Calculated properties

| formula | space group | method | result |
|---|---|---|---|
| ZnBe2I4Cl2 | Ibam | r2SCAN+rVV10 | computed energy gap 3.75 eV |
| Tl8V2O9 | P-3 | r2SCAN+rVV10 | ΔHf -1.40 eV per atom |
| CsSnSb | Pnma | r2SCAN+rVV10 | magnetic moment per atom 0.00 μB/atom |
| BaIn2Te4 | I422 | r2SCAN+rVV10 | ΔHf -0.95 eV per atom |